{"formula": "AbA BaB AbA stacked MoSe2/MoSe2/WSe2 heterostructure with WSe2 on top", "case": "sites labeled bottom to top, uppercase for anions and lowercase for cations, strained to the same lattice parameter", "xc": "optB86b-vdW", "remark": "not checked against measurements", "VBM relative to the vacuum level above [eV]": -5.184, "conduction band edge with respect to the vacuum level above the slab [eV]": -4.141}
{"formula": "5-layer stack of MoS2 in AbA CaC AbA BaB AcA stacking", "case": "sites labeled bottom to top, uppercase for anions and lowercase for cations", "xc": "HSE06 on r2SCAN+rVV10 geometries", "remark": "not checked against measurements", "Γ-point valence band edge referenced to the upper vacuum level [eV]": -5.819, "fraction of the VBM probability density in layer 1 from the bottom [%]": 4, "fraction of the VBM probability density in layer 2 from the bottom [%]": 20, "fraction of the VBM probability density in layer 3 from the bottom [%]": 36, "fraction of the VBM probability density in layer 4 from the bottom [%]": 31, "fraction of the VBM probability density in layer 5 from the bottom [%]": 9}
{"formula": "a parallel bilayer of BN in Ab Bc stacking", "case": "at +1% biaxial strain, sites lettered from the bottom, anions in capitals", "xc": "HSE06 on r2SCAN+rVV10 geometries", "remark": "not checked against measurements", "VBM energy at K with the top-side vacuum level set to zero [eV]": -6.547, "fraction of the VBM probability density in layer 1 from the bottom [%]": 100, "fraction of the VBM probability density in layer 2 from the bottom [%]": 0.00, "energy of the conduction band bottom at M with the top-side vacuum level set to zero [eV]": -0.787, "CBM weight on layer 1 from the bottom [%]": 39, "CBM weight on layer 2 from the bottom [%]": 61}
{"formula": "a bilayer of WSSe (Se-W-S from the bottom) on MoSSe (Se-Mo-S from the bottom) in AbA BaB stacking", "case": "sites lettered from the bottom, anions in capitals, strained to a common lattice", "xc": "rev-vdW-DF2", "remark": "not checked against measurements", "VBM relative to the vacuum level above [eV]": -5.961, "conduction band edge with respect to the vacuum level above the slab [eV]": -5.196}
{"formula": "an SnS-type monolayer of SnTe", "case": "at +4% biaxial strain, relaxed from a polar start", "xc": "LDA", "remark": "not checked against measurements", "VBM relative to the vacuum level above [eV]": -4.646, "conduction band edge with respect to the vacuum level above the slab [eV]": -3.819}
{"formula": "stack of α-In2Se3-type Ga2Se3 (fourfold side up), α-In2Se3-type Ga2Se3 (fourfold side down) and α-In2Se3-type Ga2Se3 (fourfold side down) (bottom to top) in AcBbA BaAcB AbBcA stacking", "case": "sites labeled bottom to top, uppercase for anions and lowercase for cations", "xc": "rev-vdW-DF2 with spin-orbit coupling", "remark": "not checked against measurements; rough, as the gap is nearly or fully closed", "E_VBM − E_vac(top) at 0.29 of the way from Γ to M [eV]": -6.165, "fraction of the VBM probability density in layer 1 from the bottom [%]": 0.00, "fraction of the VBM probability density in layer 2 from the bottom [%]": 0.00, "fraction of the VBM probability density in layer 3 from the bottom [%]": 100, "E_CBM(Γ) − E_vac (top side) [eV]": -6.177, "CBM weight on layer 1 from the bottom [%]": 42}
{"formula": "5L-WS2 in the AbA-BcB-AbA-BcB-AbA configuration", "case": "sites labeled bottom to top, uppercase for anions and lowercase for cations", "xc": "rev-vdW-DF2 with spin-orbit coupling", "remark": "not checked against measurements", "Γ-point valence band edge referenced to the upper vacuum level [eV]": -5.317, "fraction of the VBM probability density in layer 1 from the bottom [%]": 6, "fraction of the VBM probability density in layer 2 from the bottom [%]": 27, "fraction of the VBM probability density in layer 3 from the bottom [%]": 35, "fraction of the VBM probability density in layer 4 from the bottom [%]": 27, "fraction of the VBM probability density in layer 5 from the bottom [%]": 6}
{"formula": "5-layer stack of WSe2 in AbA CaC AcA BaB AbA stacking", "case": "sites labeled bottom to top, uppercase for anions and lowercase for cations", "xc": "rev-vdW-DF2 with spin-orbit coupling", "remark": "not checked against measurements", "VBM energy at K with the top-side vacuum level set to zero [eV]": -4.979, "fraction of the VBM probability density in layer 1 from the bottom [%]": 99, "fraction of the VBM probability density in layer 2 from the bottom [%]": 1, "fraction of the VBM probability density in layer 3 from the bottom [%]": 0.00, "fraction of the VBM probability density in layer 4 from the bottom [%]": 0.00, "fraction of the VBM probability density in layer 5 from the bottom [%]": 0.00}
{"formula": "a parallel bilayer of GaS on H-MoTe2 in AbA BccB stacking", "case": "sites lettered from the bottom, anions in capitals, strained to a common lattice", "xc": "LDA", "remark": "not checked against measurements", "VBM relative to the vacuum level above [eV]": -5.231, "conduction band edge with respect to the vacuum level above the slab [eV]": -4.054}
{"formula": "antiparallel bilayer of InSe in AbbA CbbC stacking", "case": "sites labeled bottom to top, uppercase for anions and lowercase for cations", "xc": "LDA", "remark": "not checked against measurements", "VBM relative to the vacuum level above [eV]": -5.750, "conduction band edge with respect to the vacuum level above the slab [eV]": -4.734}
{"formula": "stack of α-In2Se3-type In2S3 (fourfold side up), α-In2Se3-type In2S3 (fourfold side down) and α-In2Se3-type In2S3 (fourfold side up) (bottom to top) in AcBbA BcCaB CbAaC stacking", "case": "sites labeled bottom to top, uppercase for anions and lowercase for cations", "xc": "rev-vdW-DF2", "remark": "not checked against measurements", "VBM relative to the vacuum level above [eV]": -5.638, "conduction band edge with respect to the vacuum level above the slab [eV]": -4.873}
{"formula": "a 4-layer stack of H-MoTe2 in AbA BaB AcA CaC stacking", "case": "sites lettered from the bottom, anions in capitals", "xc": "rev-vdW-DF2 with spin-orbit coupling", "remark": "not checked against measurements", "VBM energy at K with the top-side vacuum level set to zero [eV]": -4.960, "fraction of the VBM probability density in layer 1 from the bottom [%]": 0.00, "fraction of the VBM probability density in layer 2 from the bottom [%]": 0.00, "fraction of the VBM probability density in layer 3 from the bottom [%]": 8, "fraction of the VBM probability density in layer 4 from the bottom [%]": 92, "CBM at 0.60 of Γ→K vs. vacuum (top surface) [eV]": -4.184}
{"formula": "H-WSTe/MoSe2 heterobilayer with AbA CaC stacking (top layer Te-W-S from the bottom up)", "case": "sites labeled bottom to top, uppercase for anions and lowercase for cations, strained to the same lattice parameter", "xc": "LDA", "remark": "not checked against measurements", "VBM relative to the vacuum level above [eV]": -6.027, "conduction band edge with respect to the vacuum level above the slab [eV]": -5.199}
{"formula": "stack of MoS2, MoS2 and WS2 (bottom to top) in AbA BcB AbA stacking", "case": "sites labeled bottom to top, uppercase for anions and lowercase for cations, strained to the same lattice parameter", "xc": "optB86b-vdW", "remark": "not checked against measurements", "VBM relative to the vacuum level above [eV]": -5.463, "conduction band edge with respect to the vacuum level above the slab [eV]": -4.344}
{"formula": "bilayer heterojunction with a SnS2 top layer and a polar CuInP2Se6 bottom layer", "case": "SnS2 on the polar layer's Cu-bearing face, √3×√3 on 1×1 cells twisted by 30°, polar layer strained to fit with its dipole pointing at the interface", "xc": "r2SCAN+rVV10", "remark": "not checked against measurements", "valence band maximum relative to the vacuum above (at Γ in the supercell's folded zone) [eV]": -5.677, "fraction of the VBM probability density in layer 1 from the bottom [%]": 100, "fraction of the VBM probability density in layer 2 from the bottom [%]": 0.00, "conduction band minimum relative to the vacuum above (at M in the supercell's folded zone) [eV]": -5.140, "CBM weight on layer 1 from the bottom [%]": 5, "CBM weight on layer 2 from the bottom [%]": 95}
{"formula": "GaS (3 ML, AbbA BccB CaaC stacking)", "case": "sites labeled bottom to top, uppercase for anions and lowercase for cations", "xc": "rev-vdW-DF2 with spin-orbit coupling", "remark": "not checked against measurements", "VBM energy at 0.13 of the way from Γ to K, with the vacuum level above the slab set to zero [eV]": -6.008, "fraction of the VBM probability density in layer 1 from the bottom [%]": 23, "fraction of the VBM probability density in layer 2 from the bottom [%]": 51, "fraction of the VBM probability density in layer 3 from the bottom [%]": 26, "E_CBM(Γ) − E_vac (top side) [eV]": -4.162, "CBM weight on layer 1 from the bottom [%]": 32}
{"formula": "AbA BcB-stacked MoSe2 bilayer at 0° twist", "case": "strain: +4% biaxial, stacking order: bottom → top, anions: uppercase", "xc": "LDA", "remark": "not checked against measurements", "VBM relative to the vacuum level above [eV]": -5.095, "conduction band edge with respect to the vacuum level above the slab [eV]": -4.602}
{"formula": "AcBbA BcCaB-stacked α-In2Se3 bilayer with the fourfold-coordinated sides facing inward", "case": "P = 0.5 GPa along the layer normal, ABC notation starting at the bottom, uppercase for anion sites", "xc": "rev-vdW-DF2 with spin-orbit coupling", "remark": "not checked against measurements; a layer's own planes slip at some shifts, so it may keep its form only by symmetry", "Γ-point valence band edge referenced to the upper vacuum level [eV]": -6.437, "fraction of the VBM probability density in layer 1 from the bottom [%]": 1, "fraction of the VBM probability density in layer 2 from the bottom [%]": 99, "E_CBM(Γ) − E_vac (top side) [eV]": -6.010, "CBM weight on layer 1 from the bottom [%]": 48, "CBM weight on layer 2 from the bottom [%]": 52}
{"formula": "parallel bilayer of WSi2N4 on MoSi2N4 in AbBcBbA CaAbAaC stacking", "case": "sites labeled bottom to top, uppercase for anions and lowercase for cations, strained to the same lattice parameter", "xc": "rev-vdW-DF2 with spin-orbit coupling", "remark": "not checked against measurements", "Γ-point valence band edge referenced to the upper vacuum level [eV]": -5.379, "fraction of the VBM probability density in layer 1 from the bottom [%]": 2, "fraction of the VBM probability density in layer 2 from the bottom [%]": 98, "CBM at K vs. vacuum (top surface) [eV]": -3.984, "CBM weight on layer 1 from the bottom [%]": 100, "CBM weight on layer 2 from the bottom [%]": 0.00}
{"formula": "ML NbOCl2 (structure type: NbOI2)", "case": "biaxial strain of +1%, optimized from a polar starting geometry", "xc": "r2SCAN+rVV10", "remark": "not checked against measurements", "valence band maximum relative to the vacuum above (at X) [eV]": -6.254, "CBM at Y vs. vacuum (top surface) [eV]": -5.100}
{"formula": "AbbA BcA-stacked parallel ZrS2-on-GaSe heterobilayer", "case": "sites labeled bottom to top, uppercase for anions and lowercase for cations, strained to the same lattice parameter", "xc": "rev-vdW-DF2 with spin-orbit coupling", "remark": "not checked against measurements", "VBM energy at 0.14 of the way from Γ to K, with the vacuum level above the slab set to zero [eV]": -6.000, "fraction of the VBM probability density in layer 1 from the bottom [%]": 88, "fraction of the VBM probability density in layer 2 from the bottom [%]": 12, "energy of the conduction band bottom at M with the top-side vacuum level set to zero [eV]": -5.426, "CBM weight on layer 1 from the bottom [%]": 1, "CBM weight on layer 2 from the bottom [%]": 99}
{"formula": "single-layer SnS sheet with the SnS-type lattice", "case": "-2% strain in the AC direction, ZZ lattice constant fixed, relaxed from a polar geometry", "xc": "HSE06 on r2SCAN+rVV10 geometries", "remark": "not checked against measurements", "Γ-point valence band edge referenced to the upper vacuum level [eV]": -5.032, "CBM at 0.80 of Γ→Y vs. vacuum (top surface) [eV]": -2.844}
{"formula": "GaSe-like AlS monolayer supported by a monolayer of polar α-phase In2Se3", "case": "2×2 on √3×√3 cells, rotated by 30°, the polar layer strained to fit, the polar layer's dipole towards GaSe-type AlS, which lies on its fourfold side", "xc": "optB86b-vdW", "remark": "not checked against measurements", "VBM relative to the vacuum level above [eV]": -5.320, "conduction band edge with respect to the vacuum level above the slab [eV]": -4.539}
{"formula": "ML GeS (structure type: SnS)", "case": "biaxial strain of +1%, optimized from a polar starting geometry", "xc": "PBEsol", "remark": "not checked against measurements", "VBM relative to the vacuum level above [eV]": -4.759, "conduction band edge with respect to the vacuum level above the slab [eV]": -3.350}